## Sr2Ta5O9 (P4/mmm), neutral O vacancy (site 1 of 4), 32-atom cell
r²SCAN results
density of electronic states g(E) within roughly 0.4 eV on either side of the Fermi level: 0.242 states/eV per atom

## ZrTi₂MoN₂ (#10), O_N (next to 4 Ti and 2 Zr), substituted fraction x = 1/8
vdW-DF3-opt1 results
density of electronic states g(E) within roughly 0.4 eV on either side of the Fermi level: 0.532 states/eV per atom

## TaMo15 (Pm-3m), neutral Ta-on-Mo antisite (site 1 of 4), 32-atom cell
HSE03 results
density of electronic states g(E) within roughly 0.4 eV on either side of the Fermi level: 0.444 states/eV per atom

## 1T-silicon ditelluride, Re_Si, 25% Re substitution
optB88-vdW results
density of electronic states g(E) within roughly 0.4 eV on either side of the Fermi level: 0.693 states/eV per atom

## gamma′-TiCo₃, Bi_Ti, substituted fraction x = 1/8
GGA-PBEsol results
density of electronic states g(E) within roughly 0.4 eV on either side of the Fermi level: 1.268 states/eV per atom
spin polarization near EF: -43.91 %
largest on-site spin moment: 0.989 μB

## NbCo₂Te₃ (#11), neutral v_Te (next to 3 Co and 2 Nb), 24-atom supercell
r²SCAN results
density of electronic states g(E) within roughly 0.4 eV on either side of the Fermi level: 0.489 states/eV per atom
spin polarization near EF: -40.83 %
net spin magnetisation per cell: 10.41 μB
largest on-site spin moment: 1.780 μB

## RuCu₃Al₄ (#123)
r²SCAN+D3(BJ)-ATM results
density of electronic states g(E) within roughly 0.4 eV on either side of the Fermi level: 0.325 states/eV per atom

## La₃Cu₂Al₃ (#11), Zn_Al (9-fold site), substituted fraction x = 1/12
DFT-LDA results
density of electronic states g(E) within roughly 0.4 eV on either side of the Fermi level: 0.783 states/eV per atom

## Pd₂Ni (#2)
HSE results
density of electronic states g(E) within roughly 0.4 eV on either side of the Fermi level: 0.356 states/eV per atom
spin polarization near EF: -44.62 %
largest on-site spin moment: 1.404 μB

## Sc₂MoSi₂ (#127)
r²SCAN results
density of electronic states g(E) within roughly 0.4 eV on either side of the Fermi level: 0.567 states/eV per atom

## Sc2IrCo3 (R-3m), neutral Sc vacancy, 24-atom cell
optB88-vdW results
density of electronic states g(E) within roughly 0.4 eV on either side of the Fermi level: 1.187 states/eV per atom
spin polarization near EF: -28.53 %
net spin magnetisation per cell: 6.889 μB
largest on-site spin moment: 0.678 μB

## Sc2Pd2Pt2Zn3 (Cm)
DFT-LDA results
density of electronic states g(E) within roughly 0.4 eV on either side of the Fermi level: 0.347 states/eV per atom